Simulation summary

r2SCAN+rVV10 predicts that the reaction Si-N + CH3OH → Si-OCH3 + H-N of one molecule with one Si-N bond in Si2N2O with an amorphous structure (for one 1.72 Å Si–N linkage taken as typical, its target Si having 4 bonds to N and its leaving N bridging 3 Si at 118° and 128° to the linkage, with the molecule at the site before reaction) (remark: a learned potential made the glass) has a distance from the attacked Si to the leaving N of 1.81 Å, a distance from the attacked Si to the molecule's O of 1.84 Å, a distance from the molecule's O to the transferred H of 0.98 Å and a distance from the leaving N to the transferred H of 2.48 Å.
r2SCAN+rVV10 predicts that the reaction Si-N + H2 → Si-H + H-N of one molecule with one Si-N bond in hydrogenated amorphous silicon carbonitride (SiCN:H) with 21% H (modelled as Si46N32C26H28) (at one 1.87 Å bond picked for a low transition state, with the attacked Si bonded to 3 N and 1 C, and the leaving N to 3 Si at angles of 108° and 133° to the bond, in the product) (remark: the glass is a bond-switching model) has a distance from the attacked Si to the leaving N of 2.91 Å, a distance from the attacked Si to the molecule's attacking H of 1.49 Å, a distance from the molecule's attacking H to the transferred H of 1.50 Å and a distance from the leaving N to the transferred H of 1.02 Å.